Simulation summary

The reaction Ga-O + NH3 → Ga-NH2 + H-O of one molecule with one Ga-O bond in InGaZnO4 (amorphous) (in the product, for one typical 1.84 Å Ga–O bond, with the attacked Ga bonded to 4 O and the leaving O to 2 Ga and 1 Zn at 118° and 122° to the bond) was studied in r2SCAN+rVV10 (remark: a learned potential made the glass; other bonds change too; the attacked bond doesn't fully break), where its Ga(attacked)–O(leaving) distance equals 1.98 angstrom, its internuclear distance r between the attacked gallium and the nitrogen of the attacking molecule equals 2.08 angstrom, its distance between the N of the molecule and the transferred H equals 2.15 angstrom and its d(O_leaving–H_transferred) equals 0.98 angstrom.
Within r2SCAN+rVV10, the reaction Ga-O + HF → Ga-F + H-O of one molecule with one Ga-O bond in Ga2O3 (amorphous) (in the product state for one representative 1.9 Å Ga–O bond, attacked Ga initially coordinated by 4 O, leaving O by 3 Ga at 101° and 137° to that bond) (remark: a learned potential made the glass; other bonds change too; the molecule falls apart with no barrier) is found to have a Ga(attacked)–O(leaving) distance of 3.18 angstrom, an internuclear distance r between the attacked gallium and the fluorine of the attacking molecule of 2.05 angstrom, a distance between the F of the molecule and the transferred H of 2.23 angstrom and a d(O_leaving–H_transferred) of 1.00 angstrom.